With HISS, we obtain for a neutral manganese-on-magnesium antisite defect in a sheet of Cl$_6$Mg$_2$Mn (27-atom supercell) a calculated widest gap near the Fermi level of 6.084 eV, a calculated gap between filled and empty levels of 6.084 eV, a net spin moment of the cell of 20 μB and a largest spin moment on one atom of 4.651 μB.
Calculations on MnS$_4$Sn (P2/m) with rVV10 yield a lowest optical phonon at the zone centre (negative if imaginary) of 94.51 cm⁻¹.
Calculations on the (001) facet of CrMo$_4$V$_8$ (C2/m) (9.1 Å thick) with DFT-PBEsol yield a density of states within about 0.2 eV of the Fermi level of 1.081 states/eV per atom.
Calculations on the (11-20) facet of CaI$_6$KSb (P312) (11.8 Å thick) with AM05 yield a calculated band gap of 1.84 eV.
With HISS, we obtain for the (100) facet of As$_5$BGa$_2$In$_2$ (I-4m2) (7.9 Å thick) (remark: doubtful: it includes the strain energy of another functional's geometry) a surface energy of 0.59 J/m2.
Calculations on lithium substituting for titanium in β-AuTi$_3$ (1-in-24 replacement) with r2SCAN+rVV10 yield a density of states within about 0.4 eV of the Fermi level of 1.035 states/eV per atom.
Calculations on the (001) facet of FeSc$_6$Zn$_5$ (Immm) (20.6 Å thick) with DFT-PBEsol yield a surface energy of 1.42 J/m2.
With r2SCAN+rVV10+SOC, we obtain for a two-dimensional crystal of CrISe (Pmmn) (1 monolayer) an ionization potential of 5.64 eV.
With DFT-r2SCAN, we obtain for Ag$_2$GeS$_3$ (Cmc2$_1$) a median energy of the optical transitions of 5.122 eV.
With r2SCAN+rVV10, we obtain for bismuth substituting for germanium in Ga$_2$Ge$_2$O$_7$ (P2$_1$/c) (1-in-8 replacement) a net spin moment of the cell of 1 μB and a largest spin moment on one atom of 0.261 μB.
Calculations on the (100) surface of K2NaSbO4 (I-4) (15.3 Å film) with DFT-r2SCAN yield an electron affinity of 3.27 eV.
With DFT-HSE06, we obtain for carbon substituting for nitrogen in As$_3$Ga$_5$NP (Imm2) (1-in-5 replacement) a calculated widest gap near the Fermi level of 0.851 eV and a calculated gap between filled and empty levels of 0.000 eV.